Calculations on Ge-doped AlN (P63mc, 2.78% of Al sites substituted, 1.3×10²¹ cm⁻³) (regularly spaced neutral dopants, constrained to the pristine r2SCAN cell, no SO coupling) with TASK on r2SCAN geometries (remark: not checked against measurements) yield a spin magnetic moment per dopant atom of 1 Bohr magnetons, a magnetic moment of the germanium atom of 0.32 Bohr magnetons and a spin moment on the atoms adjacent to Ge of 0.44 Bohr magnetons.

With r²SCAN, we obtain for SrTiO3 in the cubic Pm-3m structure with 6.25% of the Sr atoms replaced by Ce (1.0×10²¹ cm⁻³) (regularly spaced neutral dopants, constrained to the pristine r2SCAN cell, no SO coupling) (remark: not checked against measurements; forms that distort the whole host were lower) a spin magnetic moment per dopant atom of 0.94 Bohr magnetons, a magnetic moment of the cerium atom of 0.85 Bohr magnetons and a spin moment on the atoms adjacent to Ce of -0.01 Bohr magnetons.

With HSE06 on r2SCAN geometries, we obtain for Fd-3m diamond containing 1.4×10²¹ cm⁻³ of substitutional Al (0.781% of all C sites) (regularly spaced neutral dopants, constrained to the pristine r2SCAN cell, no SO coupling) (remark: not checked against measurements; unreliable, as the coarse k-mesh may polarize the carriers falsely; its carriers are neither clearly free nor bound) a spin magnetic moment per dopant atom of 1 Bohr magnetons, a magnetic moment of the aluminum atom of 0.09 Bohr magnetons and a spin moment on the atoms adjacent to Al of 0.31 Bohr magnetons.

Calculations on R3m InGaZnO4 with 25% of the Zn atoms replaced by Tl (3.1×10²¹ cm⁻³) (layered Ga/Zn ordering, periodically repeated neutral impurities, r2SCAN lattice of the pure host crystal, spin-orbit coupling not included) with HSE06 on r2SCAN geometries (remark: not checked against measurements; unreliable, as the coarse k-mesh may polarize the carriers falsely; its carriers are neither clearly free nor bound) yield a spin magnetic moment per dopant atom of 0.78 Bohr magnetons, a magnetic moment of the thallium atom of 0.23 Bohr magnetons and a spin moment on the atoms adjacent to Tl of 0.32 Bohr magnetons.

Calculations on substitutional Si_(1−x)Mg_x (Fd-3m, x = 3.12%, [Mg] = 1.5×10²¹ cm⁻³) (neutral dopants in a periodic supercell, lattice constants fixed at the undoped r2SCAN values, -43m site symmetry) with r²SCAN (remark: not checked against measurements; the moment in the relaxation may come from a coarse k-mesh) yield a spin magnetic moment per dopant atom of 0.89 Bohr magnetons.